{"compound": "α-cristobalite silicon(IV) oxide", "measured": "formation enthalpy -904.55 kJ/mol (low cristobalite (α), 298 K)", "method": "DFT (PBE)", "remark": "doubtful: it includes the strain energy of another functional's geometry", "formation energy per atom [eV atom⁻¹]": -2.81}
{"compound": "ScIn2GaO6", "space_group": "R3", "method": "SevenNet-l3i5 (machine-learned potential)", "formation energy per atom [eV atom⁻¹]": -2.09}
{"compound": "Ir3PtAg4", "space_group": "#187", "method": "PET-OMat-S (machine-learned potential)", "formation energy per atom [eV atom⁻¹]": 0.27}
{"compound": "Ca2Ge2Se3Te3", "space_group": "Cm", "method": "DFT (PBEsol)", "formation energy per atom [eV atom⁻¹]": -0.65}